Computed values

Compound & Space group & Case & Theory & Remark & m$_{e}$* [m0] \\
\hline
LiCd2GaS4 & I-4 & +4.5% biaxial strain in the (001) plane, other dimensions held & PBEsol & - & 0.19 \\
C$_{6}$H$_{5}$BrN$_{2}$ & P-1, no. 2 & pressure: 4 GPa & optPBE-vdW & doubtful & 1.81 \\
CsRbCdFeH$_{6}$ & P3m1, no. 156 & same cell size and shape as CsRbMgFeH$_{6}$ & r2SCAN & doubtful & 1.60 \\
C18H4F4N4S4 & P-1 & at 1.5 GPa & r2SCAN+rVV10 & doubtful & 1.56 \\
RbIn$_{2}$GaI$_{4}$ & P2/m, no. 10 & - & GAM & doubtful & 0.38 \\
ScSeF & C2/m, no. 12 & - & rev-vdW-DF2 & doubtful & 0.97 \\
Ca$_{3}$In$_{2}$O$_{5}$Se & P4/mmm, no. 123 & - & PBEsol & - & 0.20 \\
C$_{16}$H$_{4}$F$_{10}$N$_{4}$ & P-1, no. 2 & pressure: 2 GPa & r2SCAN+D3(BJ) & - & 2.49 \\
Hf3ZrO8 & I-42m & - & LDA & - & 0.81 \\
Pb$_{3}$GeS$_{3}$Se & R3m, no. 160 & - & r2SCAN & - & 0.19 \\
SiN$_{2}$ & Pa-3, no. 205 & -1.2% (001) biaxial strain & PBEsol & - & 0.66 \\
trigonal Ge$_{2}$Bi$_{2}$Te$_{5}$ & - & -2.4% biaxial strain in (0001), no Poisson relaxation & r2SCAN & - & 0.14 \\
BaTaNO$_{2}$ & P4/mmm, no. 123 & - & SCAN & - & 0.38 \\
Ag$_{3}$TlZrS$_{4}$ & P-43m, no. 215 & -1% (001) biaxial strain & LAK & - & 0.69 \\
NbSeSH & R3m & -4.5% uniaxial strain along [11-20], other dimensions held & rVV10 & doubtful & 0.65 \\
GaB$_{3}$N$_{4}$ & Imm2, no. 44 & - & rev-vdW-DF2 & - & 0.58 \\
C$_{8}$H$_{8}$ClNO$_{6}$ & P-1, no. 2 & pressure: 6 GPa & rVV10 & - & 2.03 \\
AuCsBr2 & P4/nmm, no. 129 & - & PBEsol+D3(BJ) & - & 0.19 \\
La$_{3}$CuZrS$_{7}$ & P6$_{3}$, no. 173 & +2.4% biaxial strain in (10-10), no Poisson relaxation & HSE06 & - & 0.77 \\
ZrPtS4 & P2/m & +2% biaxial strain in the (100) plane & rev-vdW-DF2 & - & 0.44 \\
Mg2ScBiO6 & R3 & - & mBJ & - & 0.89 \\
C$_{3}$H$_{6}$Cl$_{6}$Si$_{3}$ & P-1, no. 2 & - & rev-vdW-DF2 & doubtful & 3.17 \\
SnPt$_{4}$S$_{10}$ & C2/m, no. 12 & - & TM & - & 0.46 \\
NaRhSe$_{2}$ & R-3m, no. 166 & - & PBEsol & - & 0.25 \\